DFT results

We ran HSE06 on MgZrO3 (R-3) (temperature: 300) and found that its κ_L along the highest-κ_L direction (HSE06, 300 K) is 8.77 W/m·K, its mean lattice contribution to the thermal conductivity at 300 K with all elements monoisotopic (Boltzmann equation, HSE06) is 8.77 W/m·K, its four-phonon scattering fraction for heat-carrying phonons at 300 K (BTE, HSE06) is 4.9 %, its MFP below which phonons contribute 50% of κ_lat at 300 K (HSE06, BTE) is 57.4 nm, its κ_L along a at 300 K (HSE06, BTE) is 8.58 W/m·K and its BTE-calculated LTC along the b axis at 300 K using HSE06 is 8.58 W/m·K.